Computed values

Crystal	Space group	System	Method	Remark	Formation enthalpy [eV per atom]	lab value
BiSbSeTe$_2$	-	atomically thin sheet	DFT-PBEsol	-	-0.21	-
PtTe	P42/mmc	-	DFT-r2SCAN	-	-0.31	-
Ag$_9$Cu	P4/mmm	-	DFT-PBEsol	-	0.02	-
Al$_7$Co$_3$Ni$_2$Pt$_2$	P2/m	-	DFT (LDA)	doubtful: it includes the strain energy of another functional's geometry	-0.72	-
C40 CrSi$_2$	P6$_2$22	-	DFT-PBEsol	-	-0.47	formation enthalpy = -23.1 kcal/mol (298 K)
ordered Hg$_{0.5}$Zn$_{0.5}$S$_{0.5}$Se$_{0.5}$	P222$_1$	-	DFT-PBEsol	-	-0.45	-
RbSbTe2	R3m	-	DFT-PBEsol	-	-0.50	-
C$_2$CaRhRu	I-4m2	-	SOGGA	doubtful: it includes the strain energy of another functional's geometry	0.11	-
Ge$_2$TiZr$_2$	P4/mbm	-	DFT-HSE06	doubtful: it includes the strain energy of another functional's geometry	-0.87	-
CaPdAuAg	I-4m2	-	optB88-vdW	doubtful: it includes the strain energy of another functional's geometry	-0.55	-
L21 InPd$_2$Ti	-	-	DFT-r2SCAN	-	-0.63	-
InO$_8$ScW$_2$	P-3m1	-	SCAN	doubtful: it includes the strain energy of another functional's geometry	-2.44	-
Ir$_5$MoV$_4$	P4/mmm	-	PET-MAD-S 1.6 (machine-learned potential)	-	-0.50	-
Rh$_4$Sc$_5$Zr	P4/mmm	-	PET-OMat-S (machine-learned potential)	-	-0.79	-
Se$_4$Zr$_5$	I4/m	-	DFT-PBEsol	-	-1.23	-
Nb$_2$O$_5$	C2/m	-	DFT-r2SCAN	-	-2.83	Nb2O5 (phase not stated): formation enthalpy = -2.8144 eV/atom (298 K)